Q: What does r²SCAN give for rock-salt YbS (001) [Fm-3m] (film thickness 14.1 Å)?
A: The surface energy is 0.66 J/m2.

Q: What does GGA-PBE give for the (100) surface of MnNbO4 [I-4m2] (7.9 Å film)?
A: The ionization energy is 5.73 eV.

Q: What does GGA-PBEsol give for ε-Ag3Sn [Pmmn]?
A: The density of states within about 0.2 eV of the Fermi level is 0.262 states/eV per atom.

Task: estimate the GGA-PBE result for BaSrZrTiO6 [F-43m] (remark: doubtful).
Answer: hole mass (harmonic mean over directions) 1.245 m_e